## atomic Si on the Al-terminated γ-TiAl(110) surface, indices of the four-atom cell, 1.5 Si atoms/nm², most stable site
rev-vdW-DF2 results
remark: metastable, as a structure with a displaced host atom lies lower
height h of Si above the top atoms of the bare surface: 1.04 Å
shortest Si–Al distance: 2.47 Å
shortest Si–Ti distance: 2.58 Å
Bader charge on Si: -1.39 e